DFT results

r2SCAN+rVV10 run on FrSmZnSe3 (space group Cmcm) finished: effective electron mass in the a direction = 0.28 mₑ, electron effective mass along the c axis = 0.56 mₑ, electron effective mass along the b axis = 1.1 mₑ
r2SCAN+U run on Fr3CrF7 (space group Pbam) finished: energy above the convex hull = 0.0 meV atom⁻¹, theoretical density = 6.12 g cm⁻³, formation energy with SOC = -2.928 eV atom⁻¹
r2SCAN+rVV10 run on indium monosulfide (space group P-6m2) finished: average Bader charge of In = 0.89 e, average Bader charge of S = -0.89 e
r2SCAN+rVV10 shifted to the HSE06 gap run on TlTcH2Cl8 (space group C2/m) finished: lowest photon energy with direct absorption coefficient α_dir ≥ 10 μm⁻¹ = 1.17 eV, theoretical maximum power conversion efficiency of a 0.5 μm thick solar cell from direct absorption = 15.5 %
r2SCAN shifted to the HSE06 gap + SOC run on BaSrHgSn (space group F-43m) finished: direct absorption coefficient at 589 nm = 64 per μm, theoretical maximum power conversion efficiency of a 0.5 μm thick solar cell from direct absorption = 2.4 %
r2SCAN+rVV10 run on C6H6CdCl2N4 (space group P21/c) finished: elastic stiffness constant C44 = 4.2 GPa, elastic stiffness constant C55 = 7.2 GPa, elastic stiffness constant C66 = 2.0 GPa, elastic stiffness constant C15 = 3.3 GPa, elastic stiffness constant C25 = 0.8 GPa, elastic stiffness constant C35 = -0.4 GPa
r2SCAN shifted to the HSE06 gap run on K2BaP2O7 (space group R32) finished: lowest photon energy with direct absorption coefficient α_dir ≥ 1 μm⁻¹ = 7.32 eV, calculated absorption onset energy minus bandgap = 1.08 eV, lowest photon energy with direct absorption coefficient α_dir ≥ 10 μm⁻¹ = 8.13 eV, direct absorption coefficient at 589 nm = 0.00 per μm, theoretical maximum power conversion efficiency of a 0.5 μm thick solar cell from direct absorption = 0.0 %
r2SCAN+U run on Li6NiF8 (space group Fm-3m) finished: paramagnetic Curie–Weiss temperature = -3.9 K
r2SCAN+rVV10 run on CH7F5N4Zr (space group Pnma) finished: Zr 4d PDOS per atom integrated over occupied states = 1.5, occupied Zr 4d band center relative to the valence band maximum = -4.80 eV, C 2p PDOS per atom integrated over occupied states = 1.8, occupied C 2p band center relative to the valence band maximum = -5.84 eV, N 2p PDOS per atom integrated over occupied states = 4.0, occupied N 2p band center relative to the valence band maximum = -4.53 eV
DFT (r2SCAN) run on germanium(IV) sulfate (space group R3) finished: atomic volume = 12 Å³/atom
DFT (r2SCAN) run on Ac2Al2Ge (space group Cmcm) finished: net magnetization = 0.0 μB/atom
r2SCAN+U run on Ca2FePdO6 (space group P2_1/c) finished: net magnetization = 0.0 μB/atom
DFT (r2SCAN) run on Ti6MoIr5 (space group Cmmm) finished: Ti 3d PDOS per atom integrated over occupied states = 2.8, normalized first moment of the occupied Ti 3d projected density of states about EF = -3.08 eV, Mo 4d PDOS per atom integrated over occupied states = 5.6, normalized first moment of the occupied Mo 4d projected density of states about EF = -2.41 eV, Ir 5d PDOS per atom integrated over occupied states = 8.0, normalized first moment of the occupied Ir 5d projected density of states about EF = -3.99 eV
r2SCAN+rVV10 run on Cs2Er2NpS6 (space group C2/m) finished: Cs 5p PDOS per atom integrated over occupied states = 6.0, occupied Cs 5p band center relative to the valence band maximum = -8.14 eV, Er 5d PDOS per atom integrated over occupied states = 1.8, Np 6d PDOS per atom integrated over occupied states = 2.3, Np 5f PDOS per atom integrated over occupied states = 3.9, occupied Np 5f band center relative to the valence band maximum = -0.53 eV
hybrid DFT (HSE06) run on SrCu4As2 (space group P4_2/mnm) finished: calculated band gap Eg = 0.0 eV
DFT (r2SCAN) run on Fr4Pa3O10 (space group I4/mmm) finished: abs. cross section per particle volume (small sphere in water, 400–700 nm) = 1.2 μm²/μm³, abs. cross section per particle volume (small sphere in water, 700–1350 nm) = 3.8 μm²/μm³